Computed values

- indium monophosphide (InP), Si-on-In substitution paired with a P vacancy (Si_In–V_P), charge +1, spin 1/2, about Cs symmetry, nucleus: In with 3 P at 2.59 to 2.67 Å and 1 In at 3.22 Å, 4.13 Å from the atom with the most spin, mean of 2 alike: hybrid DFT (HSE06) (remark: the isotropic part lacks core polarization) isotropic part of the ¹¹⁵In hyperfine interaction 229 MHz, axial hyperfine parameter b for indium-115 (with A∥ = a + 2b) 7.35 MHz
- amorphous oxide of In and Ga in the atomic ratio 2:1, O atom (bonded to 2 In and 1 Ga at 1.86 to 2.11 Å), pristine structure from quench run 8: HSE06 on r2SCAN geometries (remark: such values missed their lab check; a learned potential made the glass) ¹⁷O quadrupolar coupling constant C_Q 3.78 MHz
- 4H-carborundum (space group P6_3mc, No. 186), Ti-on-Si substitution paired with a Si vacancy (Ti_Si–V_Si), charge-state-specific ground-state geometry: hybrid DFT (HSE06) (remark: not checked against measurements) lowest principal value of the force dipole tensor at defect charge q = -3, Fermi level at the top of the valence band (positive when it dilates the crystal) 8.7 eV, middle of the three eigenvalues of the elastic dipole P, charge state q = -3, Fermi level pinned at the VBM, P > 0 for expansion 13.2 eV, P_1 in the -3 charge state for E_F = E_v (elastic dipole principal values ordered P_1 ≥ P_2 ≥ P_3, positive for dilatation of the crystal) 15.1 eV
- C_O in the Mo(110)/m-HfO2(010)/Mo(110) stack, within the monoclinic HfO2 layer, d = 9.8 Å from the electrode's outermost plane, interface 1, 3 Hf neighbours, 9.4×10¹³ cm^-2: hybrid DFT (HSE06) (remark: one site in one model) defect charge state with E_F aligned to the electrode Fermi level -2 e, number of electrons the electrode gains from the defect, from Bader analysis -0.55, shortest bond length of the C atom, to Hf 2.010 Å, Q_Bader(C) -1.85 e
- BAs (space group F-43m), interstitial He at the coherent twin boundary on (111), a rotation twin, charge 0, relative to its lowest site in the bulk: PBEsol on rescaled r2SCAN geometries (VASP) (remark: not checked against measurements) site energy at 0.1 Å from the fault center toward the anion face, next to 3 B and 3 As -0.378 eV
- vanadium at the coincidence-lattice interface of molybdenum (110) with the (0001) face of β-phase Si3N4, one solute per 1.05 nm² of interface, lattice-matched at 15:2 surface cells with a 19.5° twist, mismatch strain of 3.6% and 1.5% taken up by Si3N4: DFT (r2SCAN) (remark: not checked against measurements; an idealized interface, with no sites tried inside the Si3N4) E_seg,min (from a bulk Mo substitutional site, negative if bound) -0.27 eV
- YF3(010), ligand transfer F* + Sn(acac)2 → acac* + SnF(acac), which hands acac to a top Y atom (originally bonded to 8 F), 1.66 nm² cell: HSE06-D3(BJ)//r2SCAN+rVV10 (remark: not checked against measurements) E_ads before reaction (negative = bound) -1.20 eV, ΔE (separated reactants → separated products) -0.21 eV, reaction energy before product desorption, relative to the separated reactants -1.51 eV, ΔE_des of the gaseous product 1.30 eV, reaction energy ΔE = E(separated products) − E(separated reactants), lowest-energy surface structure found -0.39 eV
- polar orthorhombic (Pca21) Hf0.5Zr0.5O2 with Sr on 3.12% of the cation sites and W on 3.12% of the cation sites, stress-free, one quasi-random Hf15Zr15SrWO64 cell: DFT (LDA) (remark: not checked against measurements) unit-cell dimension a 5.207 Å, cell parameter b 5.011 Å, c lattice parameter 5.030 Å
- Si(100)-(2×1), with one H on each dimer atom, then modified (added HF: 3.4 per nm²), recoil ejection of F from the surface, kick along the outward normal to the F atom, which has 1 F-Si bond to the surface and is outermost, 1.18 nm² cell at 0 K, one trajectory after a recoil of 5.929 eV, the departing fragment being the kicked atoms with any ligands that hung on them, less any that have broken away: r2SCAN molecular dynamics (remark: may be off, as the trajectory didn't conserve energy well) drag-back force on the escaping fragment at 7.23 fs 3.96 eV/Å, drag-back force on the escaping fragment at 15.85 fs 4.05 eV/Å, drag-back force on the escaping fragment at 29.35 fs 4.14 eV/Å, drag-back force on the escaping fragment at 113.35 fs 2.85 eV/Å
- planar-constrained hexagonal h-GaN with 25% of the cations replaced by Zn and 25% by Sn, zero pressure, one Ga24Zn12Sn12N48 SQS: HSE06 on r2SCAN+rVV10 geometries (remark: not checked against measurements) valence-band maximum relative to that of the wurtzite phase, aligned at the anions 0.17 eV, ΔCBM vs. wurtzite, anion alignment 0.05 eV
- molybdenum (Mo) (space group Im-3m, No. 229), atomic sulfur adsorbed on the (110) surface, surface: vicinal (5 4 -1) (no reconstruction), step-edge direction: [1-11], terrace width: 11.5 Å, coverage: 1 S per 8.1 Å of step, adsorption site: step, coordination: 2 Mo (step edge) + 1 Mo (terrace): DFT-PBEsol (remark: not checked against measurements) ΔE vs. lowest-energy terrace site 0.12 eV
- β-Si3N4(0001) with 6.0 NH2/nm² and 6.0 NH/nm², band of the symmetric N-H stretch of NH2 bonded to Si (one mode per cell) at the reacting site after the step N-H* + HfCl4 → N-HfCl3* + HCl, in-plane cell area of 1.5 nm²: DFT-PBEsol (remark: not checked against measurements; the product may have lower forms) absolute IR intensity A per cell (E-field perpendicular to the surface) 5.5 km/mol
- surface reaction SiH3Cl* → SiH3* + Cl* on silicon-terminated TaSi2(10-12) precovered with 3.9 N(CH3)2/nm², in-plane cell area 1.53 nm²: harmonic transition-state theory on rev-vdW-DF2 (remark: this method missed its lab check on clean surfaces' barriers; a pose with a barely broken bond is lower; an adsorbed state may be short-lived; the layer rearranges into a higher form than its reference, and a lower one may exist) 200 °C forward rate constant, log10(k/s⁻¹) 0.9, 300 °C forward rate constant, log10(k/s⁻¹) 2.6, 400 °C forward rate constant, log10(k/s⁻¹) 3.7
- (101)-oriented alpha-cristobalite SiO2 with 4.9 Q3 Si-OH surface sites per nm², band of the O-H stretch of OH bonded to Si (the higher in wavenumber of 2 such; one mode per cell) at the reacting site after the step O-SiMe3* + Al2Me6 → O-Al2Me5* + SiMe4 (earlier: SiMe3(NMe2) binds at O-H and loses NMe2 as HNMe2), in-plane cell area of 1.6 nm²: r2SCAN+rVV10 (remark: such values missed their lab check in r2SCAN+rVV10; the product may have lower forms) vibrational frequency in the harmonic approximation 3844 1/cm, ν_anh (Morse estimate) 3658 1/cm, harmonic wavenumber after deuteration (H → D) 2799 1/cm
- SiHF* → SiH* + F* step on ZrSi2(021) with Si termination and axes c < a < b: RPBE//rev-vdW-DF2 (remark: the barrier may be too low, as DFT didn't follow the whole path) E_TS − E_IS, with the adsorbed reactant as initial state 0.64 eV
- otherwise clean (10-10)-oriented InN surface, reaction CH3* + H* → CH2* + H2(g) (elimination from an adsorbed fragment; the group's H leaves with the other site's H, and its C atom bonds to that site) at two bonded surface atoms (In-CH3 and N-H), A = 1.61 nm² per surface cell: r2SCAN+rVV10 (remark: not checked against measurements; other bonds change too) E_rxn to fully separated products 2.17 eV, surface reaction energy excluding product desorption 2.08 eV, energy of desorption of the gaseous product 0.09 eV
- cobalt disilicide (CoSi2) (space group Fm-3m, No. 225), random substitution of cobalt by platinum, c = 2.9/100 per lattice site, or 9% relative to Co sites only, static ions, directional average: PBEsol + Kubo-Greenwood (remark: the extrapolation to zero broadening is over 20% unsure) residual (zero-temperature) resistivity 4.9 μΩ cm, ρ_res/c (c = defect concentration) 1.7 μΩ cm per % of sites
- sapphire (aluminum(III) oxide), Be-on-Al substitution (Be_Al), charge +1, spin 1, about C1 symmetry, nucleus: O with 4 Al at 1.88 to 2.02 Å, 2.45 Å from the atom with the most spin: DD-PBE0 on HSE06 geometries Fermi contact hyperfine coupling a_iso of ¹⁷O -12.2 MHz, A_dip(¹⁷O) (A∥ = A_iso + 2A_dip) -11.2 MHz, eQV_zz/h at the ¹⁷O nucleus -0.95 MHz, Voronoi spin population of the atom 0.125 electrons
- fluorinated monoclinic HfO2(001) surface with 7.6 bridging F atoms per nm², F atom (bonded to C; F-C 1.37 Å; one of 3 alike) of intact adsorbed hexafluoroacetylacetone (enol), adsorbed at a surface density of 0.95 × 10¹⁴ per cm²: r2SCAN+rVV10 (remark: one of several forms of this termination; the surface is metastable, as it has a lower form; at best metastable, as a reacted form is lower) height h above the top non-H atom of the adsorbate-free slab 1.2 Å
- bilayer of GaSe-type GaInS2 (S-Ga-In-S from the bottom) on HfSe2 in AbC AccA stacking, sites labeled bottom to top, uppercase for anions and lowercase for cations, strained to the same lattice parameter: r2SCAN+rVV10 (remark: not checked against measurements) interlayer distance between facing atomic planes 3.143 Å, electrostatic potential step Δφ across the slab (vacuum above minus below) -370.3 mV, interlayer shear frequency ω_S in the rigid-layer model 14.4 1/cm, rigid-layer breathing mode frequency 28.1 1/cm, bottom-to-top interlayer electron transfer Δn -0.21 ×10¹² cm⁻²
- reaction Al(dmap)(CH3)* → Al(dmap)* + CH3* on Al/Cu-terminated θ-CuAl2(101), dmap: 1-dimethylamino-2-propoxide: harmonic transition-state theory on optB88-vdW//rev-vdW-DF2 (remark: the same calculation in rev-vdW-DF2 missed its lab check on barriers) 200 °C forward rate constant, log10(k/s⁻¹) 1.4, 300 °C forward rate constant, log10(k/s⁻¹) 3.3, 400 °C forward rate constant, log10(k/s⁻¹) 4.6, log10 k_b (s⁻¹ per site, unit coverages) at 300 °C 5.4
- ligand-exchange pathway from WH2Cl4 + BH3 to WH3Cl3 + BH2Cl in the gas phase: ωB97X-D3(BJ) W–Cl bond distance (reacting bond, first reactant) 2.29 Å, MBO of the reacting W–Cl bond in reactant 1 1.09, Hirshfeld partial charge on the W atom of the first reactant 0.48 e, R_B–H (reacting bond in reactant 2) 1.20 Å, B–H Mayer bond order in the second reactant (reacting bond) 0.98, Hirshfeld partial charge on the B atom of the second reactant 0.18 e
- amorphous oxide of Ga and Zn in the atomic ratio 5:1, O atom (bonded to 2 Ga and 1 Zn; 2.55 Å from the defect) at interstitial H (charge +1; as a hydroxyl; nearest metals Ga at 2.5 Å, Ga at 2.5 Å, Ga at 2.8 Å, Zn at 3.1 Å and Zn at 3.3 Å): LAK on r2SCAN geometries (remark: such values missed their lab check; a learned potential made the glass) ¹⁷O quadrupolar coupling constant C_Q 5.28 MHz
- gas-phase dissociative ionization e⁻ + WCl5(py) → WCl4(py)⁺ + Cl + 2 e⁻, py: pyridine: PBE0-D3(BJ)//ωB97X-D3(BJ) (remark: not checked against measurements) thermodynamic threshold (T = 0 K) 10.01 eV